DFT results

HSE06 gives C on Ga's site with added H near the interface of Al2O3 on GaN(0001) (1.3 Å into the GaN from interface 1, the Ga face, (0001), of GaN against Al2O3) (remark: one site in one model; the passivant doesn't stay bonded at the defect; its depth differs with its charge; not checked against measurements) a binding energy (positive if bound) relative to interstitial H 5.1 Å into the GaN (Fermi level at the VBM of GaN) of 1.86 eV and a binding energy (positive if bound) relative to interstitial H 5.1 Å into the GaN (Fermi level at mid-gap of GaN) of 1.86 eV. r2SCAN predicts that O on N's site with added H near the interface of Al2SiO5 on GaN(0001) (depth 4.1 Å in the GaN, Ga-polar (0001) face against Al$_{2}$SiO$_{5}$, interface 1) (remark: one site in one model; not checked against measurements) has a binding energy (positive if bound) relative to interstitial H 5.1 Å into the GaN (Fermi level at the CBM of GaN) of 1.02 eV.